HSE06 ΔSCF on r²SCAN geometries gives an O atom (of a hydroxyl; neighbours In at 2.26 Å (which has 6 O), In at 2.30 Å (6 O), In at 2.46 Å (6 O); H at 0.970 Å; 0.97 Å from the defect) at interstitial H (charge -1; as a hydroxyl; nearest metals In at 2.5 Å, In at 2.7 Å, Zn at 2.7 Å, In at 2.7 Å and In at 2.9 Å) in amorphous InGaZnO4 of low density (5.53 g/cm³) (remark: a learned potential made the glass; metals trap two of the electrons, and in HSE06 such forms are almost never as stable as charge +1; includes a lasting rearrangement of the glass; without the cell's charged background, about 0.2 eV higher per unit of positive charge) a core-level O 1s binding-energy shift (relative to its element's mean in the defect-free film) of 0.69 eV.
r²SCAN ΔSCF on HSE06 geometries predicts that an O atom (bonded to 1 Si at 1.63 Å and 2 Hf at 2.19 to 2.21 Å; 0.1 Å into the amorphous HfO2 from the SiO2/HfO2 interface nearest the channel's upper face) in a stack of HfO2/SiO2 on Si(001) (model 2) (remark: atoms' shifts narrowly missed their lab check; one small model of the interface; includes this model's interface dipole) has a core-level O 1s binding-energy shift (relative to the mean line inside the amorphous SiO2 on the channel's upper face) of -0.50 eV.
PBEsol ΔSCF on r²SCAN+rVV10 geometries predicts that an O atom (in C2H4O2; bonded to H and C; accepting an H bond from O) of reacted acetic acid (inserted into a surface Ge-Si bond) on Si₀.₅Ge₀.₅(100) with OH and H coadsorbed at the Si and Ge sites, respectively, of every dimer, on alternate sides of the row (0.82 nm⁻² coverage) (remark: not checked against measurements; one random arrangement of the alloy; other products may be lower) has a core-level O 1s binding-energy shift (relative to O bonded to H and C in gaseous AcOH) of -2.56 eV.
HSE06 ΔSCF on r²SCAN+rVV10 geometries gives an O atom (in C12H27HfO3; bonded to C and Hf, and to Hf of the surface; one of 2 alike) of the adsorbed product of the step O-H* + Hf(OtBu)4 → O-Hf(OtBu)3* + tBuOH on (1̄11)-oriented monoclinic HfO₂ after surface hydroxylation (2.3 × 10¹⁴ terminal and 2.3 × 10¹⁴ bridging OH groups/cm²) (0.76 nm⁻² coverage) (remark: not checked against measurements; the product may have lower forms) a core-level O 1s binding-energy shift (relative to O bonded to C and Hf in gaseous Hf(OtBu)4) of 0.32 eV.
HSE06 ΔSCF gives an O atom (bonded to 2 Al at 1.66 to 1.67 Å with an angle of 167°; 4.7 Å into the amorphous Al2O3 from the interface) in a stack of Al₂O₃/As-terminated GaAs(001) (remark: atoms' shifts narrowly missed their lab check; one small model of the interface) a core-level O 1s binding-energy shift (relative to the mean line inside the amorphous Al2O3) of -1.08 eV.
HSE06 ΔSCF on r²SCAN geometries gives an O atom (of a hydroxyl; neighbours Ga at 1.90 Å (which has 4 O), Zn at 2.14 Å (4 O), Zn at 2.33 Å (4 O); H at 0.989 Å; 0.99 Å from the defect) at interstitial H (charge +1; as a hydroxyl; nearest metals Ga at 2.4 Å, Ga at 2.6 Å, Zn at 2.6 Å, Zn at 2.6 Å and Zn at 2.6 Å) in amorphous Ga-Zn-O with Ga:Zn = 1:1 (remark: a learned potential made the glass; includes a lasting rearrangement of the glass; without the cell's charged background, about 0.2 eV higher per unit of positive charge) a core-level O 1s binding-energy shift (relative to its element's mean in the defect-free film) of 1.18 eV.
PBEsol ΔSCF on HSE06 geometries predicts that an O atom (bonded to 1 Ga at 1.90 Å, 1 Hf at 2.11 Å and 2 In at 2.22 to 2.29 Å; 2.4 Å from the defect's centre; 1.2 Å into the amorphous In3GaZn2O8 from the interface) at an O vacancy (charge 0; 1.6 Å into the amorphous In3GaZn2O8 from the interface) in a stack of amorphous HfO₂ on an amorphous In₃GaZn₂O₈ substrate (remark: atoms' shifts narrowly missed their lab check; one small model of the interface) has a core-level O 1s binding-energy shift (relative to the same atom without the defect) of 0.30 eV, an initial-state part of the O 1s shift (relative to the same atom without the defect) of 0.58 eV and a final-state (screening) part of the O 1s shift (relative to the same atom without the defect) of -0.28 eV.
PBEsol ΔSCF on r²SCAN geometries predicts that the Li interstitial (Liᵢ) in wurtzite zinc(II) oxide (charge +1, atom: O with 1 Li at 1.92 Å and 4 Zn at 2.01 to 2.05 Å, 1.9 Å from the defect) (remark: such values missed their lab check) has a core-level O 1s binding-energy shift (relative to the perfect crystal) of 0.54 eV.
r²SCAN ΔSCF on HSE06 geometries gives an O atom (bonded to 1 H at 1.00 Å, 1 Ga at 1.87 Å and 1 Zn at 1.97 Å; bonded to the added H; 2.5 Å into the amorphous In3GaZn2O8 from the interface) at an O vacancy with added 2 H (charge +4; 0.3 Å into the amorphous In3GaZn2O8 from the interface) in a stack of amorphous Al₂O₃ on an amorphous In₃GaZn₂O₈ substrate (remark: atoms' shifts narrowly missed their lab check; one small model of the interface; includes a wider rearrangement of the stack; the passivant doesn't stay bonded at the defect; a lower structure may be missing) a core-level O 1s binding-energy shift (relative to the mean line inside the amorphous In3GaZn2O8 without the defect) of 2.09 eV.
r²SCAN ΔSCF predicts that an O atom (of a hydroxyl; neighbours Zn at 1.98 Å (which has 4 O), Zn at 2.04 Å (4 O); H at 0.968 Å; 0.97 Å from the defect) at an O vacancy holding two H (charge +2; as one H on metal and a hydroxyl; the missing O was bonded to 2 Ga and 1 Zn; nearest metals Ga at 1.4 Å, Zn at 1.9 Å, Ga at 2.3 Å, Zn at 3.6 Å and Zn at 3.6 Å) in amorphous Ga-Zn-O with Ga:Zn = 1:5 (remark: a learned potential made the glass; includes a lasting rearrangement of the glass; without the cell's charged background, about 0.2 eV higher per unit of positive charge) has a core-level O 1s binding-energy shift (relative to its element's mean in the defect-free film) of 1.11 eV.
r²SCAN ΔSCF on r²SCAN+rVV10 geometries predicts that an O atom (in C5HF6O2, which has no bond to the surface; bonded to C; accepting an H bond from O; one of 2 alike) of reacted hexafluoroacetylacetone (enol) (split into C5HF6O2 (with no bond to the surface) and H (on O)) on α-Al₂O₃ (0001) (hydroxylated, bridging OH: 15.3 nm⁻²) (0.73 nm⁻² coverage) (remark: not checked against measurements; other products may be lower) has a core-level O 1s binding-energy shift (relative to O bonded to C in gaseous Hhfac) of -3.07 eV, an initial-state part of the O 1s shift (relative to O bonded to C in gaseous Hhfac) of -2.07 eV and a final-state (screening) part of the O 1s shift (relative to O bonded to C in gaseous Hhfac) of -1.00 eV.
HSE06 ΔSCF gives an O atom (bonded to 2 Si at 1.63 to 1.65 Å with an angle of 121°; 3.4 Å from the defect's centre; 1.8 Å into the Si from the interface) at a Si dangling bond (backed by three Si, a model of the Pb1 centre) (charge 0; spin moment 1 μB; 1.1 Å into the Si from the interface) in a stack of Si₄O₅N₂ on (001) silicon (remark: atoms' shifts narrowly missed their lab check; one small model of the interface; the mean of any spin-split line; includes this model's interface dipole) a core-level O 1s binding-energy shift (relative to the mean line inside the amorphous Si4O5N2 without the defect) of -1.46 eV.